hexagonal TiWS₂Te₂ [P6̄m2]; DFT-HSE06 (remark: doubtful: it includes the strain energy of another functional's geometry); energy of formation -0.70 eV/atom
cubic TiMnRhPb [F4̄3m]; HISS (remark: without LO-TO splitting); top optical phonon 251 cm-1